Calculated properties

Task: estimate the HSE06 result for nitrogen on the oxygen site near the interface of a-Al<sub>2</sub>O<sub>3</sub> on a-InGaZn<sub>4</sub>O<sub>7</sub> (distance from interface 1 into the amorphous InGaZn<sub>4</sub>O<sub>7</sub>: 2.2 Å) (remark: one site in one model; the glass itself may hold the carrier; this method missed its lab check).
Answer: trap energy E<sub>T</sub> − E<sub>V</sub> for the 0/-1 transition, with respect to the a-InGaZn<sub>4</sub>O<sub>7</sub> valence band 1.76 eV

Q: What does r²SCAN give for interstitial O near the interface of amorphous HfO2 on amorphous InGaZn4O7 (2.4 Å into the amorphous HfO2 from interface 1, bonded to 3 Hf + 1 O at charge +2, bonded to 4 Hf at charge -2) (remark: one site in one model; one charge is only metastable; the glass itself may hold the carrier; the defect moves or rebonds away from this site; its depth differs with its charge; the same calculation in HSE06 missed its lab check)?
A: The trap energy E<sub>T</sub> − E<sub>V</sub> for the +1/0 transition, with respect to the a-InGaZn<sub>4</sub>O<sub>7</sub> valence band is -0.37 eV.